formula  space group  theory  result
Pb4Eu3BiO14  R-3m  DFT-r2SCAN  me* (∥ ab) 6.1 mₑ; electron effective mass along c 4.5 mₑ
ordered Ag2In0.5Ga0.5  C2/m  DFT-r2SCAN  occupation n_4s per Ga atom 1.4; normalized first moment of the occupied Ga 4s projected density of states about EF -6.37 eV; occupation n_4p per Ga atom 2.5; normalized first moment of the occupied Ga 4p projected density of states about EF -3.26 eV
LaMgPd2  Pmmn  DFT-r2SCAN  volume per atom 21.9 A^3/atom
Mn2OF2  P1  r2SCAN+U  dNN(Mn–O) 2.02 Å; dNN(Mn–F) 2.08 Å
CsGdZnSe3  Cmcm  r2SCAN+rVV10  maximum integrated spin magnetization within an atomic sphere 6.98 μB; energy of the lowest competing magnetic order relative to the lowest altermagnetic order -1.3 meV per magnetic atom
V2Ru5Ir  Cm  DFT-r2SCAN  mean ε2 over 800–2500 nm (interband only, no Drude term) 74
Sc6Ru5Si  Cmmm  DFT-r2SCAN  lightness (L*) 73; a* 1; CIELAB b* (+ yellow, − blue) 4; CIELAB chroma C* 5
Sr2YGaCr2O7  Ima2  r2SCAN+U  mean Bader atomic volume of strontium 16.6 Å³; mean Bader atomic volume of yttrium 12.2 Å³; mean Bader atomic volume of gallium 9.7 Å³; mean Bader atomic volume of chromium 10.4 Å³; mean Bader atomic volume of oxygen 13.9 Å³
Rb2OsO2Br4  I4/mmm  r2SCAN+rVV10  me* (∥ ab) 0.63 mₑ; electron effective mass along c 41 mₑ
Mn6SbO12  R-3  r2SCAN+U  occupation n_3d per Mn atom 4.9; normalized first moment of the occupied Mn 3d projected density of states about EF -3.98 eV; occupation n_5s per Sb atom 0.7; normalized first moment of the occupied Sb 5s projected density of states about EF -9.01 eV; occupation n_5p per Sb atom 1.0; normalized first moment of the occupied Sb 5p projected density of states about EF -5.74 eV
Ca3ZnAl3  C2/m  DFT-r2SCAN  ε″ (interband, 3 eV) 8.5; ε″ (interband, 5 eV) 4.7
PbCd2O4  Pbam  r2SCAN+SOC  energy separation of the spin-split valence bands 0.00 meV; valence-band spin-splitting coefficient α 0.00 eV Å; spin-splitting energy ΔE (CB) 0.00 meV; SOC-induced spin-splitting parameter α (conduction band) 0.00 eV Å
TaCu3Po2Se2  Cmm2  r2SCAN+rVV10  electron density-of-states effective mass 1.3 mₑ; effective density of states at the conduction band edge at 300 K 3.7e+19 cm⁻³; energy distance from the lowest conduction band to the next 0.47 eV; hole effective mass mh* 0.43 mₑ; hole DOS effective mass 0.46 mₑ; effective density of states in the valence band at 300 K 7.7e+18 cm⁻³
Ca4Ru2O9  P21/c  DFT-r2SCAN  ΘCW -331 K; total magnon bandwidth W_mag 37 meV; maximum magnon velocity 18 km s⁻¹
Sr2Ag3Sn6  P-62m  DFT-r2SCAN  λ_dip (reflectance) 520 nm; reflectance at the dip minimum 56 %
BaYAgO3  P21/m  DFT-r2SCAN  formation energy per atom -2.57 eV/atom